- ZnPbCs$_{2}$F$_{6}$ in Fm$\bar{3}$m, No. 225: HSE06 calculated direct gap E$_{g}$^dir 6.49 eV, density 5.83 g cm⁻³, energy relative to competing phases 6 meV atom⁻¹
- GaGd$_{2}$Li$_{2}$Ge in P$\bar{6}$m2, No. 187: r2SCAN density 6.18 g cm⁻³, energy relative to competing phases 70 meV atom⁻¹, E$_{coh}$ per atom 3.53 eV atom⁻¹, total DOS at the Fermi energy 0.44 per eV per atom